compound, symmetry, system, functional, remark, result
"HfO₂ (amorphous, 6.7 surface OH per nm²)", -, "O atom (bonded to H and C, and to Hf of the surface) of intact adsorbed iPrOH, areal coverage of 0.84 per square nanometer", PBEsol ΔSCF on r2SCAN+rVV10 geometries, "not checked against measurements; one small patch, and a learned potential made the glass", core-level O 1s binding-energy shift (relative to O bonded to H and C in gaseous iPrOH) -0.78 eV
low-density amorphous InGaZnO₄ (5.24 g/cm³), -, "O atom (neighbours Ga at 1.86 Å (which has 4 O), Zn at 1.94 Å (4 O), In at 2.21 Å (6 O)), melt-quench model no. 5, without defects", HSE06 ΔSCF on r2SCAN geometries, not checked against measurements; a learned potential made the glass, O 1s XPS binding energy shift vs. the mean over O atoms in the defect-free film -0.08 eV
Si₄O₅N₂ film on the Si(001) substrate, -, O atom (bonded to 2 Si at 1.62 to 1.67 Å with an angle of 129°; 1.9 Å from the defect's centre; 5.2 Å into the amorphous Si4O5N2 from the interface) at a Si dangling bond (backed by two N and one O) with added F (charge 0; 4.1 Å into the amorphous Si4O5N2 from the interface) in a stack, r2SCAN ΔSCF on HSE06 geometries, atoms' shifts narrowly missed their lab check; one small model of the interface, oxygen 1s binding energy minus its average over the interior of the amorphous Si₄O₅N₂ lacking the defect 0.53 eV
α-cristobalite SiO2(101) with 4.9 single silanols per nm², -, "O atom (in C8H21HfO4; bonded to H, C and Hf; donating an H bond to O) of reacted Hf(OEt)4 (turned into C8H21HfO4 (with H from the slab, on O)), coverage 0.61 per nm²", r2SCAN ΔSCF on r2SCAN+rVV10 geometries, not checked against measurements; other products may be lower, core-level O 1s binding-energy shift (relative to O bonded to C and Hf in gaseous Hf(OEt)4) 2.09 eV; initial-state part of the O 1s shift (relative to O bonded to C and Hf in gaseous Hf(OEt)4) 2.05 eV; final-state (screening) part of the O 1s shift (relative to O bonded to C and Hf in gaseous Hf(OEt)4) 0.04 eV
α-alumina, -, "Hf substitutional on Al, charge -1, atom: O with 3 Al at 1.85 to 1.99 Å and 1 Hf at 2.22 Å, 2.2 Å from the defect", r2SCAN ΔSCF, such values missed their lab check, "O 1s BE shift vs. pristine crystal -0.52 eV; O 1s BE shift due to initial-state effects, relative to the perfect lattice -0.30 eV; screening contribution to the O 1s binding-energy shift with respect to the pristine crystal -0.22 eV"
amorphous indium zinc oxide with an atomic In:Zn ratio of 1:5, -, "O atom (neighbours Zn at 2.02 Å (which has 5 O), Zn at 2.05 Å (5 O), In at 2.20 Å (6 O), In at 2.26 Å (5 O)), melt-quench model no. 2, without defects", r2SCAN ΔSCF, not checked against measurements; a learned potential made the glass, O 1s XPS binding energy shift vs. the mean over O atoms in the defect-free film -0.24 eV
amorphous indium gallium oxide with an atomic In:Ga ratio of 2:1, -, "O atom (of a hydroxyl; neighbours Ga at 1.94 Å (which has 5 O), In at 2.33 Å (6 O), In at 2.62 Å (4 O); H at 1.012 Å; 1.01 Å from the defect) at interstitial H (charge -1; as a hydroxyl; nearest metals Ga at 2.4 Å, In at 2.5 Å, Ga at 2.6 Å, In at 2.6 Å and In at 2.7 Å)", HSE06 ΔSCF on r2SCAN geometries, "a learned potential made the glass; metals trap two of the electrons, and in HSE06 such forms are almost never as stable as charge +1; without the cell's charged background, about 0.2 eV higher per unit of positive charge", O 1s XPS binding energy shift vs. the mean over O atoms in the defect-free film 0.46 eV
"In-Ga-Zn oxide (amorphous, 2:3:1 metal atomic ratio)", -, "O atom (neighbours Ga at 1.95 Å (which has 5 O), Zn at 1.99 Å (4 O), In at 2.13 Å (6 O); 3.48 Å from the defect) at an O vacancy (charge 0; the missing O was bonded to 1 In and 2 Ga; nearest metals In at 1.4 Å, Ga at 2.0 Å, Ga at 2.5 Å, Zn at 3.5 Å and Ga at 3.5 Å)", r2SCAN ΔSCF, not checked against measurements; a learned potential made the glass, O 1s XPS binding energy shift vs. the mean over O atoms in the defect-free film -0.15 eV
monoclinic ZrO2, P21/c, "F on O's site next to Si on Zr's site, charge +1, on the O site with 3 Zr at 2.05 to 2.16 Å, atom: O with 1 Si at 1.78 Å and 3 Zr at 2.23 to 2.78 Å, 1.8 Å from the defect", HSE06 ΔSCF on r2SCAN geometries, such values missed their lab check, O 1s BE shift referenced to the same crystallographic site in the pristine host 0.24 eV; O 1s core-level binding energy shift relative to the average over O sites in the perfect crystal 0.49 eV
"In-Ga-Zn oxide (amorphous, 1:1:2 metal atomic ratio)", -, "O atom (neighbours Ga at 1.80 Å (which has 4 O), Zn at 1.87 Å (4 O), Zn at 1.96 Å (3 O); 2.47 Å from the defect) at an O vacancy holding one H (charge +1; as H on metal; the missing O was bonded to 1 In, 1 Ga and 2 Zn; nearest metals In at 2.0 Å, Zn at 2.3 Å, Zn at 2.4 Å, Ga at 2.7 Å and Zn at 3.5 Å)", LAK ΔSCF on r2SCAN geometries, "not checked against measurements; a learned potential made the glass; includes a lasting rearrangement of the glass; without the cell's charged background, about 0.2 eV higher per unit of positive charge", O 1s XPS binding energy shift vs. the mean over O atoms in the defect-free film 0.28 eV
"In-Ga-Zn oxide (amorphous, 2:1:1 metal atomic ratio)", -, "O atom (neighbours Ga at 1.85 Å (which has 4 O), In at 2.14 Å (5 O), In at 2.16 Å (4 O), In at 2.62 Å (6 O); 2.67 Å from the defect) at interstitial H (charge -1; as H on metal; nearest metals In at 1.9 Å, In at 1.9 Å, In at 2.9 Å, Zn at 3.3 Å and Ga at 3.4 Å)", LAK ΔSCF on r2SCAN geometries, "not checked against measurements; a learned potential made the glass; usually not the lowest form at this charge; without the cell's charged background, about 0.2 eV higher per unit of positive charge", O 1s XPS binding energy shift vs. the mean over O atoms in the defect-free film 0.06 eV
"In-Ga-Zn oxide (amorphous, 1:2:1 metal atomic ratio)", -, "O atom (neighbours Zn at 1.93 Å (which has 4 O), Ga at 1.96 Å (4 O), In at 2.14 Å (5 O), In at 2.58 Å (6 O); 2.04 Å from the defect) at an O vacancy holding one H (charge -1; as H on metal; the missing O was bonded to 1 In, 2 Ga and 1 Zn; nearest metals Ga at 1.8 Å, In at 2.0 Å, In at 2.2 Å, Zn at 2.5 Å and In at 3.2 Å)", HSE06 ΔSCF on r2SCAN geometries, "not checked against measurements; a learned potential made the glass; the structure isn't a minimum in HSE06; metals trap two of the electrons, and in HSE06 such forms are almost never as stable as charge +1; without the cell's charged background, about 0.2 eV higher per unit of positive charge", O 1s XPS binding energy shift vs. the mean over O atoms in the defect-free film -1.02 eV
amorphous form of Ga₂O₃, -, "O atom (neighbours Ga at 1.82 Å (which has 5 O), Ga at 1.84 Å (4 O), Ga at 1.89 Å (4 O); 3.07 Å from the defect) at an O vacancy (charge +2; the missing O was bonded to 3 Ga; nearest metals Ga at 2.2 Å, Ga at 2.4 Å, Ga at 2.7 Å, Ga at 3.4 Å and Ga at 3.5 Å)", HSE06 ΔSCF on r2SCAN geometries, "not checked against measurements; a learned potential made the glass; without the cell's charged background, about 0.2 eV higher per unit of positive charge", O 1s XPS binding energy shift vs. the mean over O atoms in the defect-free film 0.39 eV
m-ZrO₂(010) with TiN(001) top and bottom electrodes and 5.5 additional O atoms per nm², -, O atom (bonded to 3 Ti at 1.88 to 2.05 Å; bonded to the added Ti; 1.8 Å into the monoclinic ZrO2(010) from the electrode's outer plane) at Ti on Zr's site (3.0 Å into the monoclinic ZrO2(010) from the electrode's outer plane) in a stack, r2SCAN ΔSCF, atoms' shifts narrowly missed their lab check; one small model of the interface; the shift's zero is unsure by a few tenths of an eV, O 1s binding energy shift referenced to the average in defect-free monoclinic ZrO₂(010) at 3–5.5 Å from the metal -0.61 eV
"metal-insulator-metal stack (amorphous HfO₂, TiN(001) electrodes)", -, O atom (bonded to 1 Al at 1.86 Å and 2 Hf at 2.02 to 2.14 Å; bonded to the added Al; 2.1 Å into the amorphous HfO2 from the electrode's outer plane) at Al on Ti's site (0.3 Å outside the electrode's outer plane) in a stack, PBEsol ΔSCF on r2SCAN geometries, "atoms' shifts narrowly missed their lab check; one small model of the interface; the stack has a lower, rebuilt form", XPS binding-energy shift of O 1s from the same atom's defect-free value 0.39 eV; initial-state contribution to the O 1s core-level shift relative to the same atom without the defect 0.06 eV; final-state contribution to the O 1s core-level shift relative to the same atom without the defect 0.33 eV
"In-Ga-Zn oxide (amorphous, 2:2:1 metal atomic ratio)", -, "O atom (neighbours Ga at 1.85 Å (which has 4 O), Ga at 1.91 Å (5 O), In at 2.27 Å (6 O)), melt-quench model no. 5, without defects", HSE06 ΔSCF on r2SCAN geometries, not checked against measurements; a learned potential made the glass, O 1s XPS binding energy shift vs. the mean over O atoms in the defect-free film 0.40 eV